Calculated properties

When a regular Si-Si bond with added F near the interface of SiO2 on relaxed Si0.5Ge0.5(001) (0.7 Å into the Si0.5Ge0.5 from interface 2) is calculated with HSE06 (remark: one site in one model; not checked against measurements), the F binding energy (positive if bound) relative to interstitial F 8.8 Å into Si0.5Ge0.5, Fermi level at the Si0.5Ge0.5 VBM is 0.85 eV.